[RPBE on r2SCAN geometries] Zr (space group P6_3/mmc, No. 194), Ni_Zr center (remark: not checked against measurements): solution energy (against bulk Ni) = 0.47 eV
[ωB97M(2)//PBE0-D3(BJ)] gas-phase reaction Si(NMe2)3(O2CH) → SiH(NMe2)3 + CO2 (remark: not checked against measurements): activation enthalpy at 298 K (one step) = 225.2 kJ/mol
[HSE06-D3(BJ)//r2SCAN+rVV10 with a ωB97M-V cluster correction] Si(100)-2×1 with the dangling bond of every dimer atom saturated by one Cl, etch step (*Si)2(*SiCl)Si• + COF2(g) → (*Si)2(*SiCl)SiF + COF(g) (the dangling bond taking F from COF2), lateral cell size: 1.18 nm² (remark: r2SCAN+rVV10 missed its lab check on barriers; semilocal DFT tends to lower or remove radicals' barriers): transition-state energy (relative to the separated reactants) = 1.30 eV, reverse barrier (from the adsorbed products) = 1.91 eV
[r2SCAN-D4//ωB97X-D3(BJ)] gas-phase dissociative electron attachment e⁻ + SiF3(OtBu) → SiF3⁻ + OtBu (remark: not checked against measurements): thermochemical threshold energy at 0 K = 3.03 eV
[r2SCAN with a full core hole] amorphous In-Zn-O with In:Zn = 1:3, O atom (neighbours Zn at 1.94 Å (which has 4 O), Zn at 1.98 Å (4 O), Zn at 1.99 Å (5 O), Zn at 2.15 Å (4 O); 3.55 Å from the defect) at an O vacancy (charge 0; the missing O was bonded to 4 Zn; nearest metals Zn at 1.5 Å, Zn at 1.9 Å, Zn at 2.2 Å, Zn at 2.3 Å and Zn at 3.3 Å), broadened by 1 eV, energy scale aligned to the experimental peak of ZnO (remark: such values missed their lab check; a learned potential made the glass; includes a lasting rearrangement of the glass): onset of the O K-edge absorption (where the cross-section reaches 0.25 Mb) = 531.76 eV, centroid of the O K-edge absorption (over 528 to 548 eV) = 538.37 eV, peak energy of the O K-edge absorption (1st of 3 peaks) = 534.2 eV, peak energy of the O K-edge absorption (2nd of 3 peaks) = 537.3 eV, peak energy of the O K-edge absorption (3rd of 3 peaks) = 544.6 eV
[r2SCAN+rVV10] amorphous TiO2 with 4.1 OH per nm², reaction O-[C4H12NSi]* + Ru(EtCp)2 → O-Ru(EtCp)* + [C4H12NSi]EtCp* (Ru(EtCp)2 = bis(ethylcyclopentadienyl)ruthenium) at a full inhibitor layer of bis(dimethylamino)dimethylsilane (bound by SiMe2(NMe2)2 + H* → SiC4H12N* + C2H7N; 2.0 per nm²), less one molecule per cell,, 1.46 nm² cell (remark: not checked against measurements; one patch of a glass that a learned potential made): reaction energy (from the separated reactants to the adsorbed products) = 1.99 eV
[r2SCAN+rVV10] substrate-free ZrO2 film 5 cation layers thick, cut parallel to the (111) plane of the monoclinic P21/c crystal, NH3 uptake: 3 per 49 Å² per face (remark: not checked against measurements): surface energy (mean of both faces, relative to the crystal and free NH3 at 0 K) = 0.46 J/m², energy relative to the bulk monoclinic (P21/c) phase and free NH3 at 0 K = 141.9 meV per cation, energy change from the bare film (per NH3 taken up, negative if favorable) = -1.135 eV
[r2SCAN-D4//ωB97X-D3(BJ)] GaO⁺ + Cl + 2e⁻ channel in electron ionization of gaseous GaOCl (remark: not checked against measurements): thermochemical threshold energy at 0 K = 13.65 eV
[r2SCAN ΔSCF on r2SCAN+rVV10 geometries] bare Ru(0001), C atom (bonded to 2 H, O and C) of intact adsorbed SiMe3(OEt), coverage 0.99 per nm² (remark: its lab check passed, but had no case like this; at best metastable, as a reacted form is lower): core-level C 1s binding energy (from the Fermi level, calibrated to one measured line) = 286.31 eV
[r2SCAN+rVV10] amorphous HfO2 surface with an OH density of 6.7 nm⁻², reaction C3H9OSi* + H2O → C3H10OSi + OH* at a full inhibitor layer of chlorotrimethylsilane (bound by SiMe3Cl + H* → SiC3H9* + HCl; 2.5 per nm²), 1.19 nm² periodic slab model (remark: one patch of a glass that a learned potential made): length of the new O-Hf bond in the product = 1.95 Å
[rev-vdW-DF2] CoCp(CO)2 adsorbed on Si-terminated CoSi2(111): shortest bond from adsorbate Co to surface Si = 2.36 Å, shortest bond from adsorbate Co to surface Co = 2.67 Å, shortest bond from adsorbate C to surface Co = 1.84 Å, longest Co-C bond length within the adsorbate = 2.15 Å, longest C-C bond length within the adsorbate = 1.45 Å, longest C-O bond length within the adsorbate = 1.19 Å
[LAK on r2SCAN geometries] amorphous In-Ga-Zn oxide (In:Ga:Zn = 2:1:3), O atom (bonded to 2 In and 2 Zn; 2.43 Å from the defect) at an O vacancy holding one H (charge -1; as H on metal; the missing O was bonded to 2 In and 2 Zn; nearest metals Zn at 1.9 Å, In at 1.9 Å, Zn at 2.3 Å, In at 2.6 Å and Zn at 3.7 Å) (remark: such values missed their lab check; a learned potential made the glass; it may ionize in a larger cell; metals trap two of the electrons, and in HSE06 such forms are almost never as stable as charge +1): quadrupole coupling C_Q of ¹⁷O = -1.45 MHz
[r²SCAN] La:ZrO2 (polar Pca2_1, 12.5% cation substitution, adjacent cation planes ⊥ a filled in sequence, compensating vacancies on 3.12% of O sites), zero stress, Zr28La4O62 supercell, homogeneous switching via Pbcm with O atoms crossing the cation planes (remark: not checked against measurements; a more distorted form of the stress-free polar phase is lower; includes an atom's hop to another site): switching barrier = 177.3 meV per formula unit, energy of the reversed state relative to the start, with the dopants left in place = 35.3 meV per formula unit, spontaneous polarization (half the charge switched along c) = 70.1 μC/cm²
[RPBE] F segregated at the Σ9 (114)[1-10] symmetric tilt grain boundary in bcc W, 1 solute atom per 0.85 nm² (remark: the same calculation in r2SCAN missed its lab check): segregation energy from a substitutional site in bulk W (negative if bound) (most stable site) = -3.13 eV
[r2SCAN + a Boltzmann size-effect model] CuMg2 (space group Fddd, No. 70), top surface (101), transport along [010], monocrystalline, completely diffuse boundary scattering, a shortest and c longest lattice parameter (remark: not checked against measurements; its bulk resistivity comes from a calculation that missed its lab check): square-wire resistivity at 295 K (5 nm wide) = 37.5 μΩ cm, square-wire resistivity at 295 K (10 nm wide) = 22.0 μΩ cm, square-wire resistivity at 295 K (20 nm wide) = 14.1 μΩ cm
[r2SCAN+rVV10] monoclinic P21/c ZrO2 co-doped with Y (6.25%) and Nb (6.25%) on the cation sublattice, lattice-matched to the polar phase's (001) plane under -2% biaxial strain, own minimum-energy orientation, cation disorder from a single Zr28Y2Nb2O64 SQS: effective coordination number of O = 3.3, mean bond length of O = 2.120 Å
[HSE06 on r2SCAN geometries] amorphous InGaZnO4 quenched at 3 K/ps, O atom (bonded to 3 In and 1 Ga; 3.22 Å from the defect) at interstitial H (charge +1; as a hydroxyl; nearest metals Zn at 2.4 Å, Zn at 2.5 Å, In at 2.6 Å, In at 2.8 Å and Ga at 3.3 Å) (remark: such values missed their lab check; a learned potential made the glass): quadrupole coupling C_Q of ¹⁷O = 2.33 MHz
[r2SCAN+rVV10] coherent epitaxial Zn film on Ag(111), 3-ML overlayer: work function = 4.52 eV, shortest distance from the first layer to substrate Ag = 2.72 Å, Bader charge per atom of the first layer = 0.12 e, magnitude of the top layer's Hirshfeld spin moment per atom = 0.00 μB
[optB88-vdW//rev-vdW-DF2] O1-CoO2 (space group P-3m1, No. 164) (remark: not checked against measurements; has imaginary modes; open d shells are described poorly without a U): harmonic free energy of formation at 200 °C (from solid Co and O2 gas at 1 bar) = -0.760 eV/atom, harmonic free energy of formation at 300 °C (from solid Co and O2 gas at 1 bar) = -0.697 eV/atom, harmonic free energy of formation at 400 °C (from solid Co and O2 gas at 1 bar) = -0.636 eV/atom
[r²SCAN] C at the coincidence interface of Rh(111) with N-terminated WC-type TaN(0001), most stable interstitial site, one solute atom per 1.00 nm², matched at 16:13 surface cells, rotated by 13.9°, TaN strained by 1.5% and 1.5% (remark: not checked against measurements; an idealized interface, with no sites tried inside the TaN): segregation energy from an interstitial site in bulk Rh (negative if bound) = -0.16 eV
[LDA] polar orthorhombic (Pca21) Hf0.5Zr0.5O2 with In on 6.25% of the cation sites and Ta on 6.25% of the cation sites, stress-free, one quasi-random Hf14Zr14In2Ta2O64 cell, uniform polarization reversal through the tetragonal structure (remark: not checked against measurements): switching barrier = 56.3 meV per formula unit, energy of the reversed state relative to the start, with the dopants left in place = -1.9 meV per formula unit, spontaneous polarization (half the charge switched along c) = 56.3 μC/cm²
[optB86b-vdW] AbA–BcB–AbA–BaB stacking configuration of 4-layer WS2, bottom-up stacking notation, uppercase anions (remark: not checked against measurements): calculated band gap = 1.14 eV
[ωB97M-V//ωB97X-D3(BJ)] the gas-phase dissociation ZnCl2(CO)⁻ → ZnCl(CO)⁻ + Cl (remark: not checked against measurements): dissociation energy at 0 K = 3.63 eV
[HSE06 on r2SCAN geometries] amorphous oxide with a metal composition of In:Ga:Zn = 2:1:1, In atom (neighbours O at 2.16, 2.17, 2.20, 2.21, 2.28 and 2.29 Å; nearest metal Zn at 3.09 Å; 4.8 Å from the defect) at an O vacancy (charge +1; the missing O was bonded to 1 Ga and 2 Zn; nearest metals Ga at 1.8 Å, Zn at 2.0 Å, Zn at 2.8 Å, Zn at 3.0 Å and Zn at 3.3 Å) (remark: a learned potential made the glass; this form is never the stable one in HSE06): net s spin on the atom (in its PAW sphere) = 0.001 electrons, net p spin on the atom (in its PAW sphere) = 0.001 electrons, net d spin on the atom (in its PAW sphere) = 0.001 electrons